First-principles data

We ran r²SCAN on Ti2Rh9Sn (P4/mmm, no. 123) and found that its electric field gradient (EFG) Vzz at titanium nuclei is -0.08 ×10²¹ V/m², its asymmetry parameter of the electric field gradient at Ti is 0.00, its modulus of the titanium nuclear quadrupole coupling e²Qq/h is 0.477 MHz, its Ti NQR frequency ν_NQR (highest line) is 0.102 MHz, its electric field gradient (EFG) Vzz at tin nuclei is 2.98 ×10²¹ V/m² and its asymmetry parameter of the electric field gradient at Sn is 0.00. When CaMgZn11 (C2/m, no. 12) is calculated with r²SCAN, the bandwidth of hyperbolic dispersion is 0.00 eV and the average imaginary part of the interband relative permittivity (800–2500 nm) is 63. We ran r²SCAN on V4Fe3Ru (P4/mmm, no. 123) and found that its nearest-neighbour bond length d(V–Fe) is 2.53 Å and its nearest-neighbour bond length d(V–Ru) is 2.56 Å. When CsKCaI4 (I4mm, no. 107) is calculated with r2SCAN shifted to the HSE06 gap+SOC, the photon energy at which the direct absorption coefficient reaches 1 μm⁻¹ is 4.84 eV, the theoretical energy difference ΔE (absorption onset minus band gap) is 0.35 eV, the photon energy at which the direct absorption coefficient reaches 10 μm⁻¹ is 5.18 eV, the direct optical absorption coefficient α at λ = 589 nm is 0.00 per μm and the ideal PCE at 0.5 μm absorber thickness (direct transitions only) is 0.0 %. When Sc4PtIn3 (P4/mmm) is calculated with r²SCAN, the highest spin moment in any atom-centred sphere is 0.37 μ_B. When SrPd4Si4 (I4/m, no. 87) is calculated with r²SCAN, the bulk modulus K is 118 GPa. When TlPu2Cl6 (P-31m, no. 162) is calculated with r2SCAN+rVV10, the volumetric mass density is 5.07 g/cm3. When K2AgVSe4 (Fddd) is calculated with r2SCAN+rVV10, the energy separation between the two highest valence bands is 0.07 eV. When RuIr2Sn7 (Fmm2, no. 42) is calculated with r²SCAN, the DOS(EF) (with SOC) is 0.26 per eV per atom. When Cs2Rb2RhO4 (C2/m, no. 12) is calculated with r2SCAN shifted to the HSE06 gap, the theoretical energy difference ΔE (absorption onset minus band gap) is 0.08 eV, the photon energy at which the direct absorption coefficient reaches 10 μm⁻¹ is 3.31 eV, the direct optical absorption coefficient α at λ = 589 nm is 0.00 per μm and the ideal PCE at 0.5 μm absorber thickness (direct transitions only) is 9.2 %. When C2H6N6 (P21/c, no. 14) is calculated with r2SCAN+rVV10, the electron effective mass at 2° from [10−1] is 12 m_0, the me* (21° from a*) is 19 m_0 and the b-axis electron effective mass is 34 m_0. We ran r²SCAN on Ti6Ni5Pd (C2/m, no. 12) and found that its mean Bader charge on titanium atoms is 1.29 e, its mean Bader charge on nickel atoms is -1.25 e and its mean Bader charge on palladium atoms is -1.46 e. We ran HSE on Rb2Cd3Br8 (C2/m) and found that its theoretical Eg (direct) is 4.18 eV and its theoretical band gap including spin-orbit coupling is 4.09 eV. When YCoIr (Imma, no. 74) is calculated with r²SCAN, the per-atom electron population of the occupied Y(4d) states is 2.2, the barycentre of the filled part of the Y 4d band referenced to the Fermi energy is -2.76 eV, the per-atom electron population of the occupied Co(3d) states is 7.7, the barycentre of the filled part of the Co 3d band referenced to the Fermi energy is -2.56 eV, the per-atom electron population of the occupied Ir(5d) states is 8.1 and the barycentre of the filled part of the Ir 5d band referenced to the Fermi energy is -2.93 eV. We ran r²SCAN on Sc2IrPt (P4/mmm, no. 123) and found that its mean Bader charge on scandium atoms is 1.66 e, its mean Bader charge on iridium atoms is -1.72 e and its mean Bader charge on platinum atoms is -1.60 e. We ran r²SCAN on Rb4KPd3F12 (Im-3m, no. 229) and found that its E_form is -2.28 eV/atom. When CaCl2·6H2O (P321, no. 150) is calculated with r2SCAN+rVV10, the mean Bader charge on calcium atoms is 1.69 e, the mean Bader charge on oxygen atoms is -1.25 e, the mean Bader charge on hydrogen atoms is 0.61 e and the mean Bader charge on chlorine atoms is -0.75 e. When RbLaPdO3 (C2/m) is calculated with r2SCAN shifted to the HSE06 gap, the n∞ is 2.14, the ε_inf is 4.58, the refractive index at 589 nm is 2.24, the long-wavelength birefringence is 0.279, the 589 nm birefringence is 0.376 and the photon energy at which the direct absorption coefficient reaches 1 μm⁻¹ is 3.27 eV. When Rb2LiPdF6 (I4/mmm, no. 139) is calculated with r²SCAN, the highest spin moment in any atom-centred sphere is 0.61 μ_B. We ran r2SCAN+SOC on Rb3RhF6 (C2/m, no. 12) and found that its r²SCAN bandgap including SOC is 2.70 eV. When MgTiNi (P4/nmm, no. 129) is calculated with r²SCAN, the nearest-neighbour bond length d(Ti–Ni) is 2.52 Å and the nearest-neighbour bond length d(Mg–Ni) is 2.72 Å. When WFe3Pd12 (P4/mmm, no. 123) is calculated with r²SCAN, the atomic volume is 14.6 A^3/atom. When La2NiGaSe5 (Cmc21, no. 36) is calculated with r²SCAN, the atomic volume is 24.8 A^3/atom. When Pt3Zn (C2/m) is calculated with r²SCAN, the per-atom electron population of the occupied Pt(5d) states is 9.1, the barycentre of the filled part of the Pt 5d band referenced to the Fermi energy is -3.36 eV, the per-atom electron population of the occupied Zn(3d) states is 10 and the barycentre of the filled part of the Zn 3d band referenced to the Fermi energy is -7.36 eV.